Compound & Space group & System & Functional & Remark & Misfit volume per Cd solute atom with respect to the pure host [Å³] \\
\hline
Ru & P6₃/mmc & ordered alloy with Cd substituting for 1 of 16 Ru atoms, modeled as electrically neutral Ru₁₅Cd in a P6̄m2 cell & r²SCAN & good to about 1 Å³ & 5.1 \\